According to r2SCAN+SOC, a (110) slab of W-Cu-Al compound WCuAl4 (No. 67) (9.0 Å thin film) (remark: doubtful: it includes the strain energy of another functional's geometry) has a surface energy of 1.46 J/m².
At the r²SCAN level, the (10-10) surface of HfTiC2 (R-3m) (4.6 Å film) shows a density of states within about 0.2 eV of the Fermi level of 0.777 states/eV per atom.
At the vdW-DF-cx level, a two-dimensional crystal of Bi2Te3 (bismuth telluride) (No. 166) (3-layer slab) shows an electron affinity of 4.56 eV. Experimentally, Bi2Te3 (R-3m) has an electron affinity of 5.2 eV.
At the GGA-PBE level, InGa2Al2Sb5 (R3m) shows a lowest optical phonon at the zone centre (negative if imaginary) of 29.82 cm⁻¹.
At the r²SCAN level, Pt2GeSi (No. 31) shows a formation energy of -0.58 eV per atom.
According to GGA-PBEsol, the point defect Mo_In (site 2 of 2) in bixbyite In2O3 (No. 206) (1-in-16 replacement) has a substitution energy of 0.68 eV.
At the DFT-LDA level, TiNbMn2Fe2 (Cmc21) shows a mean distance from Mn to its 6 nearest neighbours of 2.335 Å.
According to r²SCAN, a (10-10) slab of W-Al compound WAl5 (No. 182) (8.5 Å thin film) has a surface energy of 2.22 J/m².
At the GGA-PBEsol level, Li substituting for Zn in beta-brass (CuZn) (Pm-3m) (25% Li) shows a density of states within about 0.4 eV of the Fermi level of 0.267 states/eV per atom.
At the PET-OMat-S (machine-learned potential) level, the neutral point defect Cu_i in SnSi7 (tin silicide) (No. 35) (supercell size: 24 atoms, chemical potential limit: Sn-rich) shows a formation energy of 1.08 eV.
According to r²SCAN, Ti5NbN6 (titanium niobium nitride) (No. 12) has a calculated band gap of 0.00 eV.
According to GGA-PBEsol, the Co-Al compound CoAl7 (No. 10) has a lattice constant a of 4.719 Å, a lattice constant b of 2.807 Å, a lattice constant c of 8.954 Å, a density of 3.469 g/cm³, a mean distance to the nearest neighbour of 2.649 Å and a β of the conventional cell of 90.28 °.
According to HSE06@PBE, the (111) surface of Li2O (Fm-3m) (10.7 Å film) has a calculated band gap of 4.31 eV. Experiment gives bulk Li2O (Fm-3m) a band gap of 8.0 eV (single crystal).
At the PBE+D3(BJ) level, a two-dimensional crystal of WSeS (No. 12) (2-layer slab) shows a mean distance to the nearest neighbour of 2.448 Å, a height between the outermost atoms of 9.746 Å and a mean spacing of the layers of 6.282 Å.
According to PET-OMat-S (machine-learned potential), the (001) surface of Sc2AlN3 (Immm) (13.7 Å film) has a surface energy of 2.52 J/m².
According to HSE06+D3(BJ), a (100) slab of Rb2SnO2 (rubidium tin oxide) (No. 19) (11.8 Å thin film) has a calculated band gap of 2.65 eV.
According to PET-OMat-S (machine-learned potential), the point defect N_C (site 5 of 6) in TaSiC2 (No. 156) (1-in-18 replacement) has a substitution energy of -1.89 eV.
According to GGA-PBE, the neutral point defect P_Ru in ZrRuP (zirconium ruthenium phosphide) (No. 157) (27 atoms per supercell) has a density of states within about 0.4 eV of the Fermi level of 0.493 states/eV per atom.
At the GGA-PBE level, CoIr3C (P4/mmm) shows a density of states within about 0.4 eV of the Fermi level of 1.163 states/eV per atom, a spin polarisation near the Fermi level of -24.78 % and a largest spin moment on one atom of 1.542 μB.
According to PET-MAD-S 1.6 (machine-learned potential), Mg3ZnCd2S3Se3 (No. 8) has a volume of 24.6 Å³ per atom.
According to optB88-vdW, the Ga2AlAs2Sb(11-20) surface (No. 156) (6.3 Å thin film) (remark: doubtful: it includes the strain energy of another functional's geometry) has a surface energy of 0.71 J/m².
At the GGA-PBEsol level, the Ti2CN(110) surface (No. 123) (8.5 Å thin film) shows a density of states within about 0.2 eV of the Fermi level of 0.245 states/eV per atom.
According to r2SCAN+D3(BJ), a (100) slab of K-In compound KIn4 (No. 139) (7.4 Å thin film) has a calculated band gap of 0.00 eV.
At the PET-OMat-S (machine-learned potential) level, a (11-20) slab of ScGaAlN3 (scandium gallium aluminum nitride) (No. 156) (4.6 Å thin film) shows a surface energy of 2.42 J/m².
At the GGA-PBE level, P substituting for C in NbMoCN (P63mc) (1 in 8) shows a lattice constant a of 2.951 Å, a lattice constant c of 11.65 Å, a mean distance from the doped site to its 6 nearest neighbours of 2.342 Å and a change in volume per atom of 2.556 %.
According to PBE0, ZrO2 (zirconium oxide) (No. 68) ((110) biaxial strain, ε∥ = -3.6%) has a calculated widest gap near the Fermi level of 6.203 eV and a calculated gap between filled and empty levels of 6.203 eV. Experiment gives unstrained ZrO2 (monoclinic, P21/c) a band gap of 5.83 eV (direct).
At the GGA-PBE level, AgPb (Pm-3m) shows an elastic constant C44 of 12.95 GPa and a Poisson's ratio (Hill average) of 0.436.
At the HSE06@PBE level, the wurtzite MgSe(11-20) surface (8.4 Å thin film) shows a calculated band gap of 3.79 eV. As measured, bulk MgSe (zincblende, F-43m) has a band gap of 4.0 eV.
According to DFT-LDA, a two-dimensional crystal of rhombohedral Sb2Se3 (1-layer) has a calculated smallest direct gap of 0.855 eV. As measured, bulk Sb2Se3 (orthorhombic, Pnma) has a smallest direct gap of 1.17 eV (298 K).
According to GGA-PBEsol, the cotunnite-type CaF2(001) surface (10.4 Å thin film) has an electron affinity of 1.16 eV.
At the PBE+D3(BJ) level, the neutral point defect Pt_i in CdI2-type PtSe2 ((0001)-oriented, in-plane biaxial strain of -1.5%, supercell size 27 atoms) shows a density of states within about 0.4 eV of the Fermi level of 0.372 states/eV per atom.
At the MACE-MPA-0+D3(BJ) (machine-learned potential) level, the PbSiO4(100) surface (No. 31) (6.0 Å thin film) shows a surface energy of 0.37 J/m².